{"compound": "trigonal Rh3Zn2As", "space_group": "P-3m1, no. 164", "method": "WC", "electronic density of states near the Fermi level (within about 0.2 eV) [states/eV per atom]": 0.384}
{"compound": "monoclinic IrPt2PdSi4", "space_group": "Pm, no. 6", "system": "uniaxial strain ∥ [001]: -1.6%", "method": "GGA-PBEsol", "electronic density of states near the Fermi level (within about 0.2 eV) [states/eV per atom]": 0.233, "energy relative to the unstrained structure [meV per atom]": 2.520, "σ (uniaxial, tension positive) [GPa]": -3.393}
{"compound": "Y6Ga2N", "space_group": "Fm-3m", "method": "vdW-DF-cx", "electronic density of states near the Fermi level (within about 0.2 eV) [states/eV per atom]": 0.658}
{"compound": "tetragonal Ba2Pt3CuSn4", "space_group": "P-4m2, no. 115", "method": "HISS+SOC", "electronic density of states near the Fermi level (within about 0.2 eV) [states/eV per atom]": 0.402}
{"compound": "monoclinic Ag2YAsO4", "space_group": "P2/m, no. 10", "system": "in the Na2YAsO4 lattice", "method": "GGA-PBEsol", "electronic density of states near the Fermi level (within about 0.2 eV) [states/eV per atom]": 0.045}
{"compound": "rhombohedral Ca2Cu3Ga", "space_group": "R-3m, no. 166", "method": "GGA-PBEsol", "electronic density of states near the Fermi level (within about 0.2 eV) [states/eV per atom]": 0.530, "shear modulus (VRH average) [GPa]": 33.47, "E_VRH [GPa]": 86.83, "elastic stiffness c11 [GPa]": 124.3, "elastic stiffness c12 [GPa]": 47.77, "elastic stiffness c13 [GPa]": 44.28}
{"compound": "Co4PtAl3", "space_group": "P4mm", "method": "WC", "electronic density of states near the Fermi level (within about 0.2 eV) [states/eV per atom]": 0.577, "near-E_F spin polarization [%]": -27.57, "maximum local spin moment [μB]": 1.770}
{"compound": "Ca2LaInSi", "space_group": "I4mm", "method": "r2SCAN meta-GGA", "electronic density of states near the Fermi level (within about 0.2 eV) [states/eV per atom]": 0.949}
{"compound": "hexagonal Ba3Mg3In2Ga", "space_group": "P-62m, no. 189", "system": "+2% biaxial strain parallel to (11-20)", "method": "TM", "electronic density of states near the Fermi level (within about 0.2 eV) [states/eV per atom]": 0.946}
{"compound": "tetragonal V3Co2", "space_group": "P4/mmm, no. 123", "system": "in the V3Ru2 lattice", "method": "GGA-PBEsol", "electronic density of states near the Fermi level (within about 0.2 eV) [states/eV per atom]": 1.152, "near-E_F spin polarization [%]": 54.54, "maximum local spin moment [μB]": 1.397}
{"compound": "delafossite PdCoO2", "space_group": "R-3m, no. 166", "system": "uniaxial strain ∥ [0001]: +2%", "method": "PBEsol+U", "electronic density of states near the Fermi level (within about 0.2 eV) [states/eV per atom]": 0.139, "energy relative to the unstrained structure [meV per atom]": 6.405, "σ (uniaxial, tension positive) [GPa]": 10.07}
{"compound": "rhombohedral CdP2", "space_group": "R3m, no. 160", "method": "r2SCAN+rVV10", "electronic density of states near the Fermi level (within about 0.2 eV) [states/eV per atom]": 0.104}